Calculated properties

Zn₄Se₃S in R3m, No. 160, 2p core orbital of zinc, reference: zinc, in space group 194 | r2SCAN | VBM-referenced binding energy (BE) 1021.26 eV | ΔBE -0.54 eV | core-level binding energy shift due to initial-state effects -1.72 eV | screening contribution to ΔEB 1.18 eV
NbOI2 in C2, at 600 K | r2SCAN+rVV10 | lattice thermal conductivity κL in the a direction 0.82 W/m·K | lattice contribution to the b-axis thermal conductivity 8.9 W/m·K | c-axis phonon thermal conductivity kph 5.1 W/m·K